Relaxed structures from a DFT study of AlH3(N(CH3)3) adsorbed on Al-terminated Al3Ta(110) precovered with 15.1 F per nm²

They can include metastable forms and reference structures, such as a clean host or a free molecule. Learned potentials proposed many of the starting structures, and made any amorphous part.

A slab (Al67C3F21H12NTa18), relaxed in rev-vdW-DF2 with the first 48 atoms held:
122
Lattice="10.8783 0 0 -2.7196 12.8247 0 0 0 30" pbc="T T F"
Al 1.36 2.138 6
Al 4.079 2.138 6
Al 6.799 2.138 6
Al 9.518 2.138 6
Al -1.36 6.412 6
Al 1.36 6.412 6
Al 4.079 6.412 6
Al 6.799 6.412 6
Al -1.36 10.687 6
Al 1.36 10.687 6
Al 4.079 10.687 6
Al 6.799 10.687 6
Al 0 0 7.36
Ta 2.72 0 7.36
Al 5.439 0 7.36
Ta 8.159 0 7.36
Ta 0 4.275 7.36
Al 2.72 4.275 7.36
Ta 5.439 4.275 7.36
Al 8.159 4.275 7.36
Al 0 8.55 7.36
Ta 2.72 8.55 7.36
Al 5.439 8.55 7.36
Ta 8.159 8.55 7.36
Al 1.36 2.138 8.72
Al 4.079 2.138 8.72
Al 6.799 2.138 8.72
Al 9.518 2.138 8.72
Al -1.36 6.412 8.72
Al 1.36 6.412 8.72
Al 4.079 6.412 8.72
Al 6.799 6.412 8.72
Al -1.36 10.687 8.72
Al 1.36 10.687 8.72
Al 4.079 10.687 8.72
Al 6.799 10.687 8.72
Ta 0 0 10.079
Al 2.72 0 10.079
Ta 5.439 0 10.079
Al 8.159 0 10.079
Al 0 4.275 10.079
Ta 2.72 4.275 10.079
Al 5.439 4.275 10.079
Ta 8.159 4.275 10.079
Ta 0 8.55 10.079
Al 2.72 8.55 10.079
Ta 5.439 8.55 10.079
Al 8.159 8.55 10.079
Al 6.823 2.119 11.441
Al 1.367 6.419 11.416
Al 1.357 10.665 11.432
Al 1.352 2.125 11.55
Al 4.122 2.076 11.48
Al 4.057 6.366 11.527
Al 9.49 6.448 11.516
Al -1.357 10.69 11.48
Al 6.81 10.712 11.462
Al 9.54 2.168 11.582
Al 6.791 6.417 11.584
Al 4.1 10.673 11.565
Ta 8.141 8.599 12.62
Ta 8.206 0.018 12.675
Ta 0.029 4.38 12.657
Ta 0.027 12.752 12.734
Al 2.683 4.141 12.834
Ta 5.444 4.171 12.757
Ta 2.704 8.537 12.778
Al 0.045 0.059 12.885
Al 8.197 4.208 12.897
Al 5.359 8.462 12.865
Al 0.039 8.559 12.884
Al 2.784 12.654 12.894
Al 1.441 6.479 14.1
F 6.668 9.168 14.137
Al 6.674 2.026 14.164
F -1.349 8.62 14.17
Al 1.28 10.724 14.219
F 3.055 1.26 14.509
F 4.739 5.411 14.63
Al 6.397 11.243 14.695
Al 9.107 1.097 14.916
Al 3.984 2.711 14.908
Al 0.604 3.252 14.936
Al -0.946 5.447 14.851
Al 6.714 5.562 14.876
Al 3.62 9.649 15.015
Al -1.18 11.767 15.074
F 8.101 10.85 15.281
F 0.081 6.803 15.437
Al 4.087 6.931 15.416
F 5.395 1.631 15.466
F 8.376 6.084 15.485
F 5.983 7.146 15.481
F -0.035 10.423 15.528
F -0.283 1.833 15.611
F 7.93 2.277 15.602
F 2.496 6.09 15.597
F 5.138 10.383 15.683
F 2.499 10.857 15.709
F 2.124 3.113 15.815
F 6.404 12.569 16.1
F -0.368 4.333 16.193
F 6.437 4.717 16.416
F 3.725 8.411 16.4
H 4.256 3.495 16.487
F -1.184 12.693 16.475
H 4.436 6.098 17.06
H 1.675 4.672 17.495
Al 4.924 4.573 17.575
H 2.601 2.558 18.219
H 2.194 6.192 18.27
C 2.007 5.123 18.431
H 5.885 4.139 18.762
N 3.253 4.465 18.89
C 2.991 3.023 19.133
H 1.216 5.004 19.191
H 3.927 2.528 19.425
H 2.251 2.903 19.941
H 3.909 6.162 19.976
C 3.678 5.104 20.159
H 4.574 4.604 20.543
H 2.866 5.038 20.902

A slab (Al67C3F21H12NTa18), relaxed in rev-vdW-DF2 with the first 48 atoms held:
122
Lattice="10.8783 0 0 -2.7196 12.8247 0 0 0 30" pbc="T T F"
Al 1.36 2.138 6
Al 4.079 2.138 6
Al 6.799 2.138 6
Al 9.518 2.138 6
Al -1.36 6.412 6
Al 1.36 6.412 6
Al 4.079 6.412 6
Al 6.799 6.412 6
Al -1.36 10.687 6
Al 1.36 10.687 6
Al 4.079 10.687 6
Al 6.799 10.687 6
Al 0 0 7.36
Ta 2.72 0 7.36
Al 5.439 0 7.36
Ta 8.159 0 7.36
Ta 0 4.275 7.36
Al 2.72 4.275 7.36
Ta 5.439 4.275 7.36
Al 8.159 4.275 7.36
Al 0 8.55 7.36
Ta 2.72 8.55 7.36
Al 5.439 8.55 7.36
Ta 8.159 8.55 7.36
Al 1.36 2.138 8.72
Al 4.079 2.138 8.72
Al 6.799 2.138 8.72
Al 9.518 2.138 8.72
Al -1.36 6.412 8.72
Al 1.36 6.412 8.72
Al 4.079 6.412 8.72
Al 6.799 6.412 8.72
Al -1.36 10.687 8.72
Al 1.36 10.687 8.72
Al 4.079 10.687 8.72
Al 6.799 10.687 8.72
Ta 0 0 10.079
Al 2.72 0 10.079
Ta 5.439 0 10.079
Al 8.159 0 10.079
Al 0 4.275 10.079
Ta 2.72 4.275 10.079
Al 5.439 4.275 10.079
Ta 8.159 4.275 10.079
Ta 0 8.55 10.079
Al 2.72 8.55 10.079
Ta 5.439 8.55 10.079
Al 8.159 8.55 10.079
Al 1.336 6.443 11.405
Al 1.317 10.641 11.39
Al 4.058 2.119 11.522
Al 6.809 2.145 11.474
Al 4.036 6.371 11.536
Al 9.471 6.456 11.495
Al -1.401 10.641 11.469
Al 4.09 10.659 11.452
Al 6.796 10.68 11.475
Al 1.347 2.13 11.644
Al 9.523 2.17 11.607
Al 6.793 6.379 11.568
Ta 5.401 4.219 12.743
Ta 2.68 8.597 12.725
Ta 8.152 8.567 12.727
Al 2.648 12.6 12.733
Ta -0.06 12.667 12.695
Al 2.685 4.322 12.815
Ta -0.026 4.416 12.79
Al 0.013 8.538 12.757
Ta 5.473 12.773 12.754
Al 8.117 4.189 12.944
Al 5.304 8.289 12.861
Al 8.149 12.698 12.867
F 6.488 8.992 14.04
Al 1.369 6.496 14.085
F 6.129 0.658 14.181
H 0.31 3.258 14.165
Al 1.354 10.557 14.192
Al 4.088 10.568 14.193
Al 9.524 6.287 14.299
F 3.479 0.99 14.456
Al 6.228 2.448 14.459
F -1.831 9.536 14.46
F 8.07 7.195 14.582
Al 1.748 1.168 14.861
Al 9.166 1.586 14.914
Al -1.215 11.192 14.896
Al 3.924 3.477 15.004
Al 6.389 11.704 15.048
Al 5.766 5.492 15.129
F -0.061 7.266 15.163
Al 3.411 7.887 15.229
F 2.717 11.223 15.266
F 0.111 1.465 15.481
Al -0.524 4.207 15.486
F 5.048 7.113 15.521
F 7.516 2.137 15.61
F 2.384 6.391 15.604
F 2.357 2.744 15.651
F 0.218 10.352 15.66
F 5.236 10.511 15.721
F 7.979 11.226 15.74
H 9.318 5.471 15.847
F 5.024 2.333 15.884
H 9.389 2.981 15.921
F -0.846 12.663 16.086
F 8.977 0.231 16.246
F 4.27 4.736 16.202
F 6.918 5.273 16.342
F 3.206 8.712 16.676
N 0.003 4.253 17.538
H 2.001 4.984 17.487
H 0.738 6.248 17.51
H 1.389 2.641 17.677
H -0.331 2.174 17.86
H 8.799 3.939 17.922
C 1.03 5.268 17.904
H 9.308 5.643 17.942
C 0.422 2.935 18.094
C 9.601 4.625 18.221
H 1.108 5.326 19.001
H 0.517 3.024 19.188
H 9.755 4.565 19.31

A slab (Al67C3F21H12NTa18), relaxed in rev-vdW-DF2 with the first 48 atoms held:
122
Lattice="10.8783 0 0 -2.7196 12.8247 0 0 0 30" pbc="T T F"
Al 1.36 2.138 6
Al 4.079 2.138 6
Al 6.799 2.138 6
Al 9.518 2.138 6
Al -1.36 6.412 6
Al 1.36 6.412 6
Al 4.079 6.412 6
Al 6.799 6.412 6
Al -1.36 10.687 6
Al 1.36 10.687 6
Al 4.079 10.687 6
Al 6.799 10.687 6
Al 0 0 7.36
Ta 2.72 0 7.36
Al 5.439 0 7.36
Ta 8.159 0 7.36
Ta 0 4.275 7.36
Al 2.72 4.275 7.36
Ta 5.439 4.275 7.36
Al 8.159 4.275 7.36
Al 0 8.55 7.36
Ta 2.72 8.55 7.36
Al 5.439 8.55 7.36
Ta 8.159 8.55 7.36
Al 1.36 2.138 8.72
Al 4.079 2.138 8.72
Al 6.799 2.138 8.72
Al 9.518 2.138 8.72
Al -1.36 6.412 8.72
Al 1.36 6.412 8.72
Al 4.079 6.412 8.72
Al 6.799 6.412 8.72
Al -1.36 10.687 8.72
Al 1.36 10.687 8.72
Al 4.079 10.687 8.72
Al 6.799 10.687 8.72
Ta 0 0 10.079
Al 2.72 0 10.079
Ta 5.439 0 10.079
Al 8.159 0 10.079
Al 0 4.275 10.079
Ta 2.72 4.275 10.079
Al 5.439 4.275 10.079
Ta 8.159 4.275 10.079
Ta 0 8.55 10.079
Al 2.72 8.55 10.079
Ta 5.439 8.55 10.079
Al 8.159 8.55 10.079
Al 4.123 2.108 11.442
Al 6.835 2.121 11.447
Al 1.35 6.405 11.419
Al 1.363 10.68 11.438
Al 1.395 2.14 11.487
Al 9.547 2.154 11.542
Al 4.06 6.348 11.488
Al 9.507 6.429 11.531
Al -1.376 10.701 11.496
Al 6.794 10.683 11.491
Al 6.831 6.393 11.567
Al 4.091 10.669 11.601
Ta 8.219 0.016 12.71
Ta 5.522 4.196 12.749
Ta 0.061 4.324 12.696
Ta 2.674 8.513 12.708
Ta 8.114 8.588 12.672
Al 2.781 4.275 12.815
Al 5.337 8.27 12.815
Ta 0.009 12.823 12.759
Al 0.017 0.031 12.855
Al 8.25 4.182 12.921
Al 0.051 8.486 12.876
Al 2.762 12.735 12.897
Al 3.995 2.074 14.181
Al 6.795 2.059 14.218
Al 1.506 6.42 14.16
F -1.268 8.696 14.15
Al 1.401 10.651 14.175
F 0.615 3.017 14.384
F 7.059 9.285 14.384
Al 6.498 11.058 14.709
Al 1.408 1.52 14.94
F 4.747 5.134 14.899
Al 6.749 5.503 14.926
Al -0.941 5.335 15.031
Al 3.671 9.412 14.979
Al -0.978 11.66 14.957
Al 9.096 0.93 15.081
F 8.363 6.278 15.225
F 5.365 1.713 15.367
F 0.13 6.75 15.425
F 8.283 11.061 15.431
F 5.909 7.062 15.524
F 2.809 2.477 15.608
F 5.168 10.171 15.614
F 0.111 10.416 15.608
F 2.622 10.729 15.636
F 7.951 2.153 15.727
F 2.51 6.015 15.733
F -0.242 1.409 15.852
Al 4.189 6.547 15.894
F 1.804 0.128 16.209
F 6.248 12.323 16.154
F -0.93 4.437 16.45
F 3.74 8.213 16.398
F 6.672 4.792 16.55
H 4.515 5.881 17.354
H 5.182 3.068 17.743
H 2.269 4.827 17.929
Al 5.492 4.582 18.101
H 2.78 3.154 18.288
C 2.565 4.136 18.729
H 6.462 5.283 19.149
H 3.235 6.668 19.158
H 1.73 4.047 19.444
N 3.782 4.639 19.411
C 3.531 5.985 19.965
H 4.345 2.72 20.089
H 4.45 6.362 20.433
C 4.144 3.715 20.508
H 2.722 5.953 20.714
H 5.047 4.083 21.011
H 3.321 3.642 21.239

A slab (Al67C3F21H12NTa18), relaxed in rev-vdW-DF2 with the first 48 atoms held:
122
Lattice="10.8783 0 0 -2.7196 12.8247 0 0 0 30" pbc="T T F"
Al 1.36 2.138 6
Al 4.079 2.138 6
Al 6.799 2.138 6
Al 9.518 2.138 6
Al -1.36 6.412 6
Al 1.36 6.412 6
Al 4.079 6.412 6
Al 6.799 6.412 6
Al -1.36 10.687 6
Al 1.36 10.687 6
Al 4.079 10.687 6
Al 6.799 10.687 6
Al 0 0 7.36
Ta 2.72 0 7.36
Al 5.439 0 7.36
Ta 8.159 0 7.36
Ta 0 4.275 7.36
Al 2.72 4.275 7.36
Ta 5.439 4.275 7.36
Al 8.159 4.275 7.36
Al 0 8.55 7.36
Ta 2.72 8.55 7.36
Al 5.439 8.55 7.36
Ta 8.159 8.55 7.36
Al 1.36 2.138 8.72
Al 4.079 2.138 8.72
Al 6.799 2.138 8.72
Al 9.518 2.138 8.72
Al -1.36 6.412 8.72
Al 1.36 6.412 8.72
Al 4.079 6.412 8.72
Al 6.799 6.412 8.72
Al -1.36 10.687 8.72
Al 1.36 10.687 8.72
Al 4.079 10.687 8.72
Al 6.799 10.687 8.72
Ta 0 0 10.079
Al 2.72 0 10.079
Ta 5.439 0 10.079
Al 8.159 0 10.079
Al 0 4.275 10.079
Ta 2.72 4.275 10.079
Al 5.439 4.275 10.079
Ta 8.159 4.275 10.079
Ta 0 8.55 10.079
Al 2.72 8.55 10.079
Ta 5.439 8.55 10.079
Al 8.159 8.55 10.079
Al 1.353 2.132 11.404
Al 1.346 6.447 11.413
Al 4.021 6.363 11.447
Al 1.372 10.714 11.45
Al 6.8 10.674 11.435
Al 4.08 2.141 11.451
Al 9.484 2.107 11.546
Al 6.881 6.378 11.504
Al 4.093 10.629 11.472
Al -1.368 10.711 11.48
Al 6.791 2.116 11.614
Al 9.509 6.447 11.556
Ta 2.702 0.007 12.739
Ta -0.007 4.263 12.732
Ta 5.406 12.698 12.705
Al 2.688 4.217 12.769
Ta 5.364 4.273 12.782
Al 0 8.549 12.825
Ta 2.742 8.519 12.785
Ta 8.2 8.726 12.811
Al 2.724 12.808 12.782
Al 8.105 12.775 12.816
Al 8.06 4.219 12.9
Al 5.446 7.951 12.933
H 9.997 2.833 13.417
Al 1.38 2.022 14.075
Al 1.294 6.199 14.061
F 1.146 9.207 14.111
Al 4.159 2.16 14.184
F 7.206 9.928 14.256
Al 9.51 6.021 14.385
Al 4.118 5.919 14.47
F 3.619 9.42 14.516
Al 4.136 11.136 14.53
F -1.323 9.509 14.555
Al -1.108 11.288 14.654
F 5.944 7.981 14.754
Al 8.194 1.406 14.868
Al 6.686 11.649 14.927
F 2.697 2.767 15.14
F 8.188 7.078 15.103
Al 1.257 12.331 15.052
F 0.02 7.003 15.163
Al -0.471 3.704 15.415
Al 6.028 3.82 15.363
F 2.495 5.999 15.415
H 9.011 2.813 15.466
F 0.362 1.963 15.566
F 2.737 11.489 15.673
F 8.323 11.571 15.747
F 4.441 1.057 15.786
H 9.363 5.055 15.813
F 6.919 2.274 15.868
F 5.374 10.776 15.867
Al 6.584 6.892 16.04
F 8.997 0.326 16.112
F 4.825 6.44 16.118
F 0.085 11.408 16.107
F 6.99 5.147 16.254
F 4.841 3.704 16.583
H 2.245 4.072 17.205
N 0.122 3.953 17.42
H 0.733 5.989 17.371
F 6.944 7.705 17.436
H 1.611 2.426 17.474
C 1.501 3.479 17.749
H -1.001 5.738 17.738
H 10.095 2.074 17.859
C 0.013 5.358 17.905
H 9.002 3.49 17.99
C 10.019 3.121 18.178
H 1.668 3.594 18.832
H 0.24 5.385 18.982
H -0.643 3.192 19.257

A slab (Al67C3F21H12NTa18), relaxed in rev-vdW-DF2 with the first 48 atoms held:
122
Lattice="10.8783 0 0 -2.7196 12.8247 0 0 0 30" pbc="T T F"
Al 1.36 2.138 6
Al 4.079 2.138 6
Al 6.799 2.138 6
Al 9.518 2.138 6
Al -1.36 6.412 6
Al 1.36 6.412 6
Al 4.079 6.412 6
Al 6.799 6.412 6
Al -1.36 10.687 6
Al 1.36 10.687 6
Al 4.079 10.687 6
Al 6.799 10.687 6
Al 0 0 7.36
Ta 2.72 0 7.36
Al 5.439 0 7.36
Ta 8.159 0 7.36
Ta 0 4.275 7.36
Al 2.72 4.275 7.36
Ta 5.439 4.275 7.36
Al 8.159 4.275 7.36
Al 0 8.55 7.36
Ta 2.72 8.55 7.36
Al 5.439 8.55 7.36
Ta 8.159 8.55 7.36
Al 1.36 2.138 8.72
Al 4.079 2.138 8.72
Al 6.799 2.138 8.72
Al 9.518 2.138 8.72
Al -1.36 6.412 8.72
Al 1.36 6.412 8.72
Al 4.079 6.412 8.72
Al 6.799 6.412 8.72
Al -1.36 10.687 8.72
Al 1.36 10.687 8.72
Al 4.079 10.687 8.72
Al 6.799 10.687 8.72
Ta 0 0 10.079
Al 2.72 0 10.079
Ta 5.439 0 10.079
Al 8.159 0 10.079
Al 0 4.275 10.079
Ta 2.72 4.275 10.079
Al 5.439 4.275 10.079
Ta 8.159 4.275 10.079
Ta 0 8.55 10.079
Al 2.72 8.55 10.079
Ta 5.439 8.55 10.079
Al 8.159 8.55 10.079
Al 4.098 2.098 11.448
Al 6.799 2.139 11.441
Al 1.339 6.394 11.425
Al 1.367 10.667 11.445
Al 1.364 2.113 11.474
Al 9.508 2.163 11.517
Al 4.062 6.36 11.501
Al -1.372 10.683 11.482
Al 6.794 10.72 11.475
Al 6.804 6.417 11.576
Al 9.494 6.445 11.562
Al 4.082 10.684 11.635
Ta 8.174 0.079 12.705
Ta 5.453 4.218 12.714
Ta 0 4.29 12.706
Ta 8.176 8.622 12.683
Ta -0.039 12.77 12.73
Al 2.709 4.198 12.808
Al 0.042 8.455 12.804
Ta 2.691 8.462 12.793
Al 5.33 8.472 12.838
Al 8.16 4.265 12.919
Al 2.73 12.747 12.923
Al 8.126 12.822 12.853
F 6.6 8.943 14.086
Al 3.849 2.002 14.193
Al 6.702 2.153 14.182
Al 1.287 6.334 14.174
Al 1.277 10.704 14.183
F 0.517 2.858 14.313
F -1.781 9.339 14.435
F 4.61 5.156 14.656
Al -1.358 11.186 14.836
Al 6.099 11.394 14.817
Al 3.881 6.894 14.918
Al 1.291 1.322 14.95
Al 9.043 1.148 15.071
Al -1.1 5.282 15.061
Al 6.549 5.42 15.091
Al 3.531 9.55 15.122
F 5.277 1.815 15.337
F 8.197 6.197 15.276
F -0.05 6.724 15.432
F 5.686 6.987 15.463
F 7.773 11.045 15.464
F 2.46 5.986 15.595
F 0.081 10.391 15.589
F 2.536 10.952 15.585
F 2.675 2.252 15.656
F 7.859 2.33 15.663
F 5.093 10.218 15.707
F 10.579 1.402 15.938
F -1.166 12.62 15.998
F 5.916 12.615 16.223
F 3.616 8.171 16.264
F 9.839 4.309 16.417
F 6.44 4.53 16.499
H 6.146 0.103 17.26
H 4.451 0.485 17.68
C 5.497 0.596 17.994
H 5.755 1.668 18.049
H 3.551 10.287 18.079
H 0.947 10.883 18.64
H 5.02 12.412 18.986
Al 2.465 10.781 19.169
N 2.962 12.769 19.313
C 7.098 0.072 19.733
H 7.377 1.136 19.819
H 3.755 0.48 19.996
C 4.8 0.591 20.314
H 5.044 1.663 20.404
H 2.71 10.299 20.682
H 4.514 12.399 20.701
H 4.933 0.099 21.285

A slab (Al67C3F21H12NTa18), relaxed in rev-vdW-DF2 with the first 48 atoms held:
122
Lattice="10.8783 0 0 -2.7196 12.8247 0 0 0 30" pbc="T T F"
Al 1.36 2.138 6
Al 4.079 2.138 6
Al 6.799 2.138 6
Al 9.518 2.138 6
Al -1.36 6.412 6
Al 1.36 6.412 6
Al 4.079 6.412 6
Al 6.799 6.412 6
Al -1.36 10.687 6
Al 1.36 10.687 6
Al 4.079 10.687 6
Al 6.799 10.687 6
Al 0 0 7.36
Ta 2.72 0 7.36
Al 5.439 0 7.36
Ta 8.159 0 7.36
Ta 0 4.275 7.36
Al 2.72 4.275 7.36
Ta 5.439 4.275 7.36
Al 8.159 4.275 7.36
Al 0 8.55 7.36
Ta 2.72 8.55 7.36
Al 5.439 8.55 7.36
Ta 8.159 8.55 7.36
Al 1.36 2.138 8.72
Al 4.079 2.138 8.72
Al 6.799 2.138 8.72
Al 9.518 2.138 8.72
Al -1.36 6.412 8.72
Al 1.36 6.412 8.72
Al 4.079 6.412 8.72
Al 6.799 6.412 8.72
Al -1.36 10.687 8.72
Al 1.36 10.687 8.72
Al 4.079 10.687 8.72
Al 6.799 10.687 8.72
Ta 0 0 10.079
Al 2.72 0 10.079
Ta 5.439 0 10.079
Al 8.159 0 10.079
Al 0 4.275 10.079
Ta 2.72 4.275 10.079
Al 5.439 4.275 10.079
Ta 8.159 4.275 10.079
Ta 0 8.55 10.079
Al 2.72 8.55 10.079
Ta 5.439 8.55 10.079
Al 8.159 8.55 10.079
Al 4.098 2.098 11.448
Al 6.799 2.139 11.441
Al 1.339 6.394 11.425
Al 1.368 10.667 11.446
Al 1.365 2.113 11.474
Al 9.508 2.163 11.517
Al 4.062 6.36 11.502
Al -1.372 10.684 11.481
Al 6.795 10.72 11.474
Al 6.804 6.417 11.576
Al 9.495 6.445 11.562
Al 4.082 10.684 11.635
Ta 8.175 0.079 12.704
Ta 5.453 4.217 12.715
Ta 0.001 4.29 12.705
Ta 8.176 8.622 12.682
Ta -0.039 12.769 12.73
Al 2.71 4.197 12.808
Al 0.043 8.455 12.804
Ta 2.691 8.462 12.794
Al 5.331 8.472 12.838
Al 8.161 4.263 12.919
Al 2.73 12.747 12.922
Al 8.126 12.822 12.852
F 6.602 8.945 14.086
Al 3.851 2 14.195
Al 6.701 2.152 14.183
Al 1.288 6.334 14.174
Al 1.278 10.705 14.184
F 0.519 2.858 14.313
F -1.776 9.338 14.433
F 4.612 5.155 14.658
Al -1.355 11.187 14.836
Al 6.102 11.39 14.812
Al 3.882 6.893 14.917
Al 1.291 1.322 14.951
Al 9.045 1.147 15.068
Al -1.099 5.282 15.061
Al 6.551 5.419 15.09
Al 3.53 9.55 15.125
F 5.277 1.812 15.341
F 8.199 6.197 15.274
F -0.049 6.724 15.432
F 5.689 6.987 15.46
F 7.775 11.042 15.461
F 2.461 5.985 15.594
F 0.082 10.392 15.592
F 2.537 10.955 15.583
F 2.676 2.253 15.656
F 7.861 2.328 15.662
F 5.094 10.218 15.705
F 10.579 1.403 15.937
F -1.167 12.62 15.998
F 5.921 12.612 16.218
F 3.619 8.168 16.264
F 9.839 4.309 16.417
F 6.444 4.53 16.499
H 6.146 0.105 17.235
H 4.523 0.578 17.811
C 5.598 0.628 18.028
H 3.533 10.279 18.049
H 5.92 1.682 18.062
H 1.002 10.993 18.776
H 5.147 12.325 18.811
Al 2.543 10.818 19.207
N 3.146 12.779 19.321
C 7.318 0.007 19.615
H 7.657 1.054 19.685
H 4.037 0.575 20.179
C 5.11 0.633 20.401
H 5.413 1.691 20.473
H 4.793 12.316 20.564
H 2.863 10.315 20.698
H 5.307 0.126 21.353

A slab (Al66F21Ta18), relaxed in rev-vdW-DF2 with the first 48 atoms held:
105
Lattice="10.8783 0 0 -2.7196 12.8247 0 0 0 30" pbc="T T F"
Al 1.36 2.138 6
Al 4.079 2.138 6
Al 6.799 2.138 6
Al 9.518 2.138 6
Al -1.36 6.412 6
Al 1.36 6.412 6
Al 4.079 6.412 6
Al 6.799 6.412 6
Al -1.36 10.687 6
Al 1.36 10.687 6
Al 4.079 10.687 6
Al 6.799 10.687 6
Al 0 0 7.36
Ta 2.72 0 7.36
Al 5.439 0 7.36
Ta 8.159 0 7.36
Ta 0 4.275 7.36
Al 2.72 4.275 7.36
Ta 5.439 4.275 7.36
Al 8.159 4.275 7.36
Al 0 8.55 7.36
Ta 2.72 8.55 7.36
Al 5.439 8.55 7.36
Ta 8.159 8.55 7.36
Al 1.36 2.138 8.72
Al 4.079 2.138 8.72
Al 6.799 2.138 8.72
Al 9.518 2.138 8.72
Al -1.36 6.412 8.72
Al 1.36 6.412 8.72
Al 4.079 6.412 8.72
Al 6.799 6.412 8.72
Al -1.36 10.687 8.72
Al 1.36 10.687 8.72
Al 4.079 10.687 8.72
Al 6.799 10.687 8.72
Ta 0 0 10.079
Al 2.72 0 10.079
Ta 5.439 0 10.079
Al 8.159 0 10.079
Al 0 4.275 10.079
Ta 2.72 4.275 10.079
Al 5.439 4.275 10.079
Ta 8.159 4.275 10.079
Ta 0 8.55 10.079
Al 2.72 8.55 10.079
Ta 5.439 8.55 10.079
Al 8.159 8.55 10.079
Al 1.361 6.42 11.433
Al 1.365 10.672 11.431
Al 4.111 2.076 11.485
Al 6.817 2.14 11.46
Al 4.069 6.378 11.515
Al 6.791 6.412 11.539
Al 9.501 6.444 11.501
Al -1.356 10.674 11.485
Al 6.808 10.713 11.49
Al 1.348 2.129 11.555
Al 9.526 2.196 11.593
Al 4.089 10.702 11.569
Ta 8.151 8.575 12.61
Ta 8.207 0.054 12.684
Ta 0.014 4.384 12.704
Ta 0.024 12.732 12.716
Al 2.662 4.213 12.781
Ta 5.423 4.192 12.757
Ta 2.725 8.523 12.787
Al 5.377 8.539 12.83
Al 0.048 0.052 12.86
Al 8.16 4.324 12.93
Al 0.04 8.584 12.876
Al 2.783 12.713 12.908
F 6.683 8.802 14.132
Al 6.678 2.088 14.216
Al 1.363 6.503 14.159
F -1.341 8.573 14.164
Al 1.293 10.729 14.213
F 2.942 1.191 14.512
Al 3.935 2.626 14.646
F 4.591 5.305 14.642
Al 9.24 1.278 14.844
Al 6.366 11.452 14.768
Al 0.835 3.362 15.014
Al -0.982 5.373 14.971
Al 3.974 7.038 14.959
Al 3.668 9.719 15.01
Al -1.224 11.686 15.029
Al 6.552 5.336 15.189
F 8.018 10.8 15.211
F 5.294 1.837 15.534
F 0.004 6.796 15.465
F -0.031 10.39 15.496
F -0.102 1.912 15.565
F 7.996 2.357 15.573
F 8.299 5.857 15.641
F 2.512 6.175 15.627
F 5.796 6.951 15.593
F 5.205 10.423 15.68
F 2.52 10.895 15.69
F 2.501 3.233 15.771
F 6.488 12.745 16.084
F 3.786 8.377 16.234
F -0.144 4.346 16.269
F -1.279 12.614 16.417
F 6.235 4.4 16.54
